DFT results

We ran LDA on a (10-10)-oriented surface of IrRhPd (P-3m1) (4.7 Å thick) and found that its WF is 5.42 eV.
We ran r²SCAN on neutral vanadium on the Mo site (site 2 of 3) in VMo<sub>7</sub> (R-3m) (32-atom supercell, V-rich conditions) and found that its E<sub>form</sub> is -0.42 eV.